Computed values

aluminum nitride (AlN), (Y_Al + C_N) complex, lowest formation energy configuration for each q by HSE06 (remark: not checked against measurements) → V_rel (q = 0) 15.4 Å^3, strain derivative of the formation energy in charge state 0 under tensile biaxial strain in the (001) plane -416 meV/%, dE_f/dε (uniaxial stress ∥ [100], tensile ε > 0, q = 0) -148 meV/%
Si-terminated TaSi2(10-12) with one Ta atom 4.2 Å below the surface replaced by Zr by r2SCAN+rVV10 on rescaled rev-vdW-DF2 geometries (remark: the same calculation in rev-vdW-DF2 missed its lab check on pure metals) → Zr_Ta defect formation energy with chemical potentials from solid Zr and solid Ta 0.02 eV
OH-terminated α-cristobalite SiO2(101), 4.9 single SiOH/nm², reaction O-Ni(C5H5)* + H2S → O-Ni(SH)* + CpH (co-reactant's ligand exchange; following O-H* + NiCp2 → O-Ni(C5H5)* + CpH; the grafted Ni is bonded to one O of the surface), 1.63 nm² simulation cell by HSE06-D3(BJ)//r2SCAN+rVV10 (remark: r2SCAN+rVV10 missed its lab check on barriers; a spin crossing wasn't calculated) → ETS relative to separated reactants 0.98 eV, Ea,rev (from adsorbed products) 1.18 eV, effective energy barrier including the desorption step (largest climb from any state to any later state) 1.38 eV
β-silicon nitride, (H_i + Mg_Si) complex, spin magnetic moments of 1 and 0 μB in charge states 0 and -1, respectively, metastable in charge state -1 by HSE06 + one-dimensional multiphonon theory (remark: from an extrapolated curve; near or past the s-wave limit, so it only shows fast capture; such values missed their lab check badly, and real capture can be far faster) → direct multiphonon hole capture cross-section at 300 K, charge state -1 1.5e-13 cm², direct multiphonon hole capture cross-section at 150 K, charge state -1 2.9e-13 cm², direct multiphonon hole capture cross-section at 450 K, charge state -1 9.5e-14 cm², nonradiative hole capture coefficient at 300 K, direct multiphonon emission, for a centre initially in charge state -1 1.7e-06 cm³/s, activation energy of the hole capture cross section near 300 K for charge state -1 -0.03 eV